Simulation summary

optB86b-vdW on r²SCAN geometries gives Nb migration by the vacancy mechanism in IrAl [Pm-3m] (on Ir's site, paired with a vacancy of Ir) a magnetic moment of Nb at the transition state of 0 μ_B.
DFT (r2SCAN) gives Nb_i migration in tantalum diboride [P6/mmm, no. 191] a magnetic moment of Nb in the lowest-energy state of 0 μ_B, a relaxation volume in the lowest-energy state of 33.1 Å³ and a d_min(Nb-B) in the lowest-energy configuration of 2.18 angstrom.